{"compound": "β-Si3N4(0001) (6.0 OH/nm², 6.0 NH/nm²)", "system": "surface O atom (bonded to Si, and to Mo of the adsorbate; accepting an H bond from N; level with the adsorbate-free surface's top heavy atom) beside intact adsorbed MoF6, coverage 0.67 per nm²", "method": "PBEsol ΔSCF on r²SCAN+rVV10 geometries", "remark": "its lab check passed, but had no case like this; the surface is metastable, as it has a lower form; a bond of the surface opens", "core-level O 1s binding energy (from the vacuum level of the adsorbate-free surface, calibrated to one measured line) [eV]": 537.17}
{"compound": "clean GaN(10-10)", "system": "O atom (bonded to C, and to Ga of the surface) of intact adsorbed hexafluoroacetylacetone (enol), coverage 1.01 per nm²", "method": "HSE06 ΔSCF on r²SCAN+rVV10 geometries", "remark": "its lab check passed, but had no case like this; at best metastable, as a reacted form is lower", "core-level O 1s binding energy (from the vacuum level of the adsorbate-free surface, calibrated to one measured line) [eV]": 537.12}
{"compound": "hydroxylated wurtzite ZnO(0001), with 5.6 bridging OH per nm²", "system": "O atom (in HO2; bonded to H and O, and to Zn of the surface; donating an H bond to O) of the adsorbed product of the step OH* + H2O2 → OOH* + H2O, coverage 0.92 per nm²", "method": "r²SCAN ΔSCF on r²SCAN+rVV10 geometries", "remark": "the slab has an unscreened polarization field; the slab's own field lowers the top's lines by roughly 0.2 eV against the substrate's; the product may have lower forms; less sure, as electrons probably drifted into a level that the hole pulls down", "core-level O 1s binding energy (from the vacuum level of the adsorbate-free surface, calibrated to one measured line) [eV]": 535.67, "core-level O 1s binding-energy shift (relative to the substrate's own line) [eV]": 2.39}
{"compound": "hydroxylated α-cristobalite SiO2(101) (single silanols, 4.9 OH/nm²)", "system": "surface O atom (bonded to Si, and to W of the adsorbate; 0.3 Å below the adsorbate-free surface's top heavy atom) beside the adsorbed product of the step O-WCl4* + BEt3 → O-WEtCl3* + BEt2Cl (earlier: WCl5 binds at O-H and loses Cl as HCl), coverage 0.61 per nm²", "method": "PBEsol ΔSCF on r²SCAN+rVV10 geometries", "remark": "its lab check passed, but had no case like this; the product may have lower forms", "core-level O 1s binding energy (from the vacuum level of the adsorbate-free surface, calibrated to one measured line) [eV]": 538.05, "core-level O 1s binding-energy shift (relative to the substrate's own line) [eV]": 0.11}
{"compound": "TiN(111), with a full layer of O in the places of the next N, and H on one O in three", "system": "surface O atom (bonded to 3 Ti, and to C of the adsorbate; 0.1 Å above the adsorbate-free surface's top heavy atom) beside reacted CF2 (turned into CHF2 (with H from the slab, on O)), coverage 1.08 per nm²", "method": "RPBE ΔSCF on r²SCAN+rVV10 geometries", "remark": "its lab check passed, but had no case like this; an idealized termination; other products may be lower", "core-level O 1s binding energy (from the Fermi level, calibrated to one measured line) [eV]": 532.99}
{"compound": "adsorbate-free β-Ga2O3(010)", "system": "surface O atom (bonded to 2 Ga, and to Si of the adsorbate; 0.9 Å above the adsorbate-free surface's top heavy atom) beside reacted SiHMe3 (split into C3H9Si (on O) and H (on Ga)), coverage 0.73 per nm²", "method": "r²SCAN ΔSCF on r²SCAN+rVV10 geometries", "remark": "its lab check passed, but had no case like this; the surface is metastable, as it has a lower form; other products may be lower", "core-level O 1s binding energy (from the vacuum level of the adsorbate-free surface, calibrated to one measured line) [eV]": 537.39, "core-level O 1s binding-energy shift (relative to the substrate's own line) [eV]": 1.05, "initial-state part of the O 1s shift (relative to the substrate's own line) [eV]": 0.78, "final-state (screening) part of the O 1s shift (relative to the substrate's own line) [eV]": 0.27}
{"compound": "amorphous HfO2 with 6.7 OH per nm²", "system": "surface O atom (bonded to H and Hf, and to Al of the adsorbate; level with the adsorbate-free surface's top heavy atom) beside the adsorbed product of the step O-H* + AlCl3 → O-AlCl2* + HCl, coverage 0.84 per nm²", "method": "HSE06 ΔSCF on r²SCAN+rVV10 geometries", "remark": "its lab check passed, but had no case like this; one small patch, and a learned potential made the glass; the product may have lower forms", "core-level O 1s binding energy (from the vacuum level of the adsorbate-free surface, calibrated to one measured line) [eV]": 537.37, "core-level O 1s binding-energy shift (relative to the substrate's own line) [eV]": 3.02}
{"compound": "hydroxylated monoclinic ZrO2(-111), with 4.5 bridging OH per nm²", "system": "O atom (bonded to C, and to Zr of the surface) of intact adsorbed benzaldehyde, coverage 0.75 per nm²", "method": "PBEsol ΔSCF on r²SCAN+rVV10 geometries", "remark": "its lab check passed, but had no case like this; a bond of the surface opens", "core-level O 1s binding energy (from the vacuum level of the adsorbate-free surface, calibrated to one measured line) [eV]": 535.55, "core-level O 1s binding-energy shift (relative to the substrate's own line) [eV]": 0.72}